compound	symmetry	system	method	unit-cell edge length a [Å]	lattice constant b [Å]	unit-cell parameter c [Å]	density ρ [g cm⁻³]	nearest-neighbor distance averaged over all atoms [Å]	shortest I–neighbor distance in the first coordination shell [Å]
Cs2PdI2F4	C2/m	+1.2% biaxial strain in the (010) plane	DFT-PBE	11.01	7.360	8.925	3.981	2.406	2.868